| Crystal | Symmetry | Case | Method | Result |
|---|---|---|---|---|
| CaCoGe | P4/nmm | - | a learned potential, on slabs that it relaxed and DFT didn't | ⟨γ⟩_Wulff (MLIP-relaxed slabs, not DFT-relaxed) 0.96 J m⁻²; percentage area of the dominant form in the equilibrium habit, from slabs optimised with a machine-learned interatomic potential and not DFT 43 %; flatness of the equilibrium crystal shape from slabs relaxed with a machine-learning potential rather than DFT 1.91; elongation of the Wulff polyhedron based on surface slabs relaxed by a machine-learned force field instead of DFT 1; Wulff shape sphericity (MLIP-relaxed slabs, no DFT relaxation) 0.86 |
| NH4MgF3 | I4/mcm, no. 140 | face: (0 0 1) | a learned potential, on slabs that it relaxed and DFT didn't | ⟨γ⟩_Wulff (MLIP-relaxed slabs, not DFT-relaxed) 0.58 J m⁻²; percentage area of the dominant form in the equilibrium habit, from slabs optimised with a machine-learned interatomic potential and not DFT 33 %; flatness of the equilibrium crystal shape from slabs relaxed with a machine-learning potential rather than DFT 1; elongation of the Wulff polyhedron based on surface slabs relaxed by a machine-learned force field instead of DFT 1.09; Wulff shape sphericity (MLIP-relaxed slabs, no DFT relaxation) 0.94; area fraction of {001} facets in the Wulff shape (MLIP-relaxed slabs, no DFT relaxation) 15 % |
| Na2V6C11 | Fmmm | - | a learned potential, on slabs that it relaxed and DFT didn't | ⟨γ⟩_Wulff (MLIP-relaxed slabs, not DFT-relaxed) 0.46 J m⁻²; percentage area of the dominant form in the equilibrium habit, from slabs optimised with a machine-learned interatomic potential and not DFT 84 %; flatness of the equilibrium crystal shape from slabs relaxed with a machine-learning potential rather than DFT 10.57; elongation of the Wulff polyhedron based on surface slabs relaxed by a machine-learned force field instead of DFT 1.01; Wulff shape sphericity (MLIP-relaxed slabs, no DFT relaxation) 0.43 |
| AlF3 | Pmmn, no. 59 | - | a learned potential, on slabs that it relaxed and DFT didn't | ⟨γ⟩_Wulff (MLIP-relaxed slabs, not DFT-relaxed) 0.73 J m⁻²; percentage area of the dominant form in the equilibrium habit, from slabs optimised with a machine-learned interatomic potential and not DFT 29 %; flatness of the equilibrium crystal shape from slabs relaxed with a machine-learning potential rather than DFT 1.19; elongation of the Wulff polyhedron based on surface slabs relaxed by a machine-learned force field instead of DFT 1.47; Wulff shape sphericity (MLIP-relaxed slabs, no DFT relaxation) 0.86 |
| RbRuF4 | Amm2, no. 38 | - | a learned potential, on slabs that it relaxed and DFT didn't | ⟨γ⟩_Wulff (MLIP-relaxed slabs, not DFT-relaxed) 0.46 J m⁻²; percentage area of the dominant form in the equilibrium habit, from slabs optimised with a machine-learned interatomic potential and not DFT 29 %; flatness of the equilibrium crystal shape from slabs relaxed with a machine-learning potential rather than DFT 1.02; elongation of the Wulff polyhedron based on surface slabs relaxed by a machine-learned force field instead of DFT 1.11; Wulff shape sphericity (MLIP-relaxed slabs, no DFT relaxation) 0.95 |
| AgAl3V2O10 | R-3m, no. 166 | - | a learned potential, on slabs that it relaxed and DFT didn't | ⟨γ⟩_Wulff (MLIP-relaxed slabs, not DFT-relaxed) 0.55 J m⁻²; percentage area of the dominant form in the equilibrium habit, from slabs optimised with a machine-learned interatomic potential and not DFT 57 %; flatness of the equilibrium crystal shape from slabs relaxed with a machine-learning potential rather than DFT 4.34; elongation of the Wulff polyhedron based on surface slabs relaxed by a machine-learned force field instead of DFT 1; Wulff shape sphericity (MLIP-relaxed slabs, no DFT relaxation) 0.67 |
| 1T-NbTe2 | - | - | a learned potential, on slabs that it relaxed and DFT didn't | ⟨γ⟩_Wulff (MLIP-relaxed slabs, not DFT-relaxed) 0.38 J m⁻²; percentage area of the dominant form in the equilibrium habit, from slabs optimised with a machine-learned interatomic potential and not DFT 49 %; flatness of the equilibrium crystal shape from slabs relaxed with a machine-learning potential rather than DFT 2.47; elongation of the Wulff polyhedron based on surface slabs relaxed by a machine-learned force field instead of DFT 1; Wulff shape sphericity (MLIP-relaxed slabs, no DFT relaxation) 0.79 |
| ε-Bi2O3 | Pccn, no. 56 | - | a learned potential, on slabs that it relaxed and DFT didn't | ⟨γ⟩_Wulff (MLIP-relaxed slabs, not DFT-relaxed) 0.43 J m⁻²; percentage area of the dominant form in the equilibrium habit, from slabs optimised with a machine-learned interatomic potential and not DFT 53 %; flatness of the equilibrium crystal shape from slabs relaxed with a machine-learning potential rather than DFT 1.8; elongation of the Wulff polyhedron based on surface slabs relaxed by a machine-learned force field instead of DFT 1.32; Wulff shape sphericity (MLIP-relaxed slabs, no DFT relaxation) 0.83 |
| Sr3SiO5 | I4/mcm, no. 140 | face: (0 0 1) | a learned potential, on slabs that it relaxed and DFT didn't | ⟨γ⟩_Wulff (MLIP-relaxed slabs, not DFT-relaxed) 1.18 J m⁻²; percentage area of the dominant form in the equilibrium habit, from slabs optimised with a machine-learned interatomic potential and not DFT 47 %; flatness of the equilibrium crystal shape from slabs relaxed with a machine-learning potential rather than DFT 1; elongation of the Wulff polyhedron based on surface slabs relaxed by a machine-learned force field instead of DFT 1.04; Wulff shape sphericity (MLIP-relaxed slabs, no DFT relaxation) 0.93; area fraction of {001} facets in the Wulff shape (MLIP-relaxed slabs, no DFT relaxation) 0.00 % |
| Gd3Bi5O12 | I-43m, no. 217 | - | a learned potential, on slabs that it relaxed and DFT didn't | ⟨γ⟩_Wulff (MLIP-relaxed slabs, not DFT-relaxed) 0.96 J m⁻²; percentage area of the dominant form in the equilibrium habit, from slabs optimised with a machine-learned interatomic potential and not DFT 78 %; flatness of the equilibrium crystal shape from slabs relaxed with a machine-learning potential rather than DFT 1; elongation of the Wulff polyhedron based on surface slabs relaxed by a machine-learned force field instead of DFT 1; Wulff shape sphericity (MLIP-relaxed slabs, no DFT relaxation) 0.98 |
| SrPdC4 | P6/mmm, no. 191 | - | a learned potential, on slabs that it relaxed and DFT didn't | ⟨γ⟩_Wulff (MLIP-relaxed slabs, not DFT-relaxed) 0.81 J m⁻²; percentage area of the dominant form in the equilibrium habit, from slabs optimised with a machine-learned interatomic potential and not DFT 59 %; flatness of the equilibrium crystal shape from slabs relaxed with a machine-learning potential rather than DFT 4.77; elongation of the Wulff polyhedron based on surface slabs relaxed by a machine-learned force field instead of DFT 1; Wulff shape sphericity (MLIP-relaxed slabs, no DFT relaxation) 0.65 |
| Li2LaSi2C | I4/mmm, no. 139 | face: (0 0 1) | a learned potential, on slabs that it relaxed and DFT didn't | ⟨γ⟩_Wulff (MLIP-relaxed slabs, not DFT-relaxed) 0.86 J m⁻²; percentage area of the dominant form in the equilibrium habit, from slabs optimised with a machine-learned interatomic potential and not DFT 40 %; flatness of the equilibrium crystal shape from slabs relaxed with a machine-learning potential rather than DFT 1.1; elongation of the Wulff polyhedron based on surface slabs relaxed by a machine-learned force field instead of DFT 1; Wulff shape sphericity (MLIP-relaxed slabs, no DFT relaxation) 0.93; area fraction of {001} facets in the Wulff shape (MLIP-relaxed slabs, no DFT relaxation) 17 % |
| ZnGa2GeAs4 | I-4 | - | a learned potential, on slabs that it relaxed and DFT didn't | ⟨γ⟩_Wulff (MLIP-relaxed slabs, not DFT-relaxed) 0.92 J m⁻²; percentage area of the dominant form in the equilibrium habit, from slabs optimised with a machine-learned interatomic potential and not DFT 59 %; flatness of the equilibrium crystal shape from slabs relaxed with a machine-learning potential rather than DFT 1.02; elongation of the Wulff polyhedron based on surface slabs relaxed by a machine-learned force field instead of DFT 1; Wulff shape sphericity (MLIP-relaxed slabs, no DFT relaxation) 0.94 |
| R8 Sn | - | - | a learned potential, on slabs that it relaxed and DFT didn't | ⟨γ⟩_Wulff (MLIP-relaxed slabs, not DFT-relaxed) 0.68 J m⁻²; percentage area of the dominant form in the equilibrium habit, from slabs optimised with a machine-learned interatomic potential and not DFT 10 %; flatness of the equilibrium crystal shape from slabs relaxed with a machine-learning potential rather than DFT 1.04; elongation of the Wulff polyhedron based on surface slabs relaxed by a machine-learned force field instead of DFT 1; Wulff shape sphericity (MLIP-relaxed slabs, no DFT relaxation) 0.98 |
| MnCu4Sn | F-43m, no. 216 | face: (1 0 0) | a learned potential, on slabs that it relaxed and DFT didn't | ⟨γ⟩_Wulff (MLIP-relaxed slabs, not DFT-relaxed) 1.49 J m⁻²; percentage area of the dominant form in the equilibrium habit, from slabs optimised with a machine-learned interatomic potential and not DFT 29 %; flatness of the equilibrium crystal shape from slabs relaxed with a machine-learning potential rather than DFT 1; elongation of the Wulff polyhedron based on surface slabs relaxed by a machine-learned force field instead of DFT 1; Wulff shape sphericity (MLIP-relaxed slabs, no DFT relaxation) 0.98; area fraction of {100} facets in the Wulff shape (MLIP-relaxed slabs, no DFT relaxation) 11 % |
| CaSc3SiAs | P4/nmm, no. 129 | - | a learned potential, on slabs that it relaxed and DFT didn't | ⟨γ⟩_Wulff (MLIP-relaxed slabs, not DFT-relaxed) 0.97 J m⁻²; percentage area of the dominant form in the equilibrium habit, from slabs optimised with a machine-learned interatomic potential and not DFT 43 %; flatness of the equilibrium crystal shape from slabs relaxed with a machine-learning potential rather than DFT 1.81; elongation of the Wulff polyhedron based on surface slabs relaxed by a machine-learned force field instead of DFT 1; Wulff shape sphericity (MLIP-relaxed slabs, no DFT relaxation) 0.87 |